compound	symmetry	system	experimental value	functional	result
Mn3Ag2Te4	I-42m, no. 121	-	-	r²SCAN+rVV10	magnetic moment 0.00 μB/atom
rock-salt cadmium telluride	Fm-3m, no. 225	-	CdTe (F-43m): density = 5.849 g/cm³, cohesive energy = 2.06 eV per atom (heats of formation)	DFT-PBE	crystal density 6.94 g cm⁻³; ΔE vs. competing phases 180 meV/atom; E_coh per atom 1.86 eV/atom; electronic density of states at the Fermi level N(EF) 0.56 per eV per atom
K2CoI4	P21/m	-	-	DFT-r2SCAN	formation energy -1.11 eV/atom
SrHg	Pm-3m	-	-	DFT-r2SCAN	crystal density 7.66 g cm⁻³; ΔE vs. competing phases -72 meV/atom; E_coh per atom 1.71 eV/atom; electronic density of states at the Fermi level N(EF) 0.62 per eV per atom
Ra2AcSbO6	P63mc	-	-	DFT-HSE06	formation energy -2.46 eV/atom
Al2Ga2CuNi5	R-3m, no. 166	no spin	-	DFT-r2SCAN	K0 181 GPa
CrFeY2O6	P21/c, no. 14	-	-	r²SCAN+U	magnetic moment 0.00 μB/atom
WCeBa2O6	Fm-3m, no. 225	-	-	DFT-r2SCAN	volume 15.7 Å³/atom
LiPrS2	I41/amd	-	-	DFT-r2SCAN	formation energy -2.03 eV/atom
MnBaO2	P3121, no. 152	-	-	r²SCAN+U	formation energy -2.46 eV/atom
Zn2TaN3	R-3m	-	-	DFT-HSE06	volume 11.6 Å³/atom
Li3InBr6	C2/m	-	-	DFT-r2SCAN	r2SCAN high-frequency relative permittivity 3.61
RuFeO4	I41md, no. 109	-	-	r²SCAN+U	largest local moment 3.89 Bohr magnetons
Rb2HgTe2O6	R-3m, no. 166	-	-	DFT-HSE06	theoretical minimum direct band gap 3.82 eV
Fe2MnO2F4	P42/mnm, no. 136	transition: Néel	-	r²SCAN+U fit to orders	T_N^MF (total-energy mapping) 602 K; Curie-Weiss temperature from energy mapping -711 K; magnon band width W_mag (fit to spin configurations) 71 meV; magnon velocity from energy mapping 18.6 km s⁻¹
Ba4Gd2Co2O11	C2	-	-	DFT-r2SCAN	largest local moment 6.77 Bohr magnetons; magnetisation μ0M 0.15 T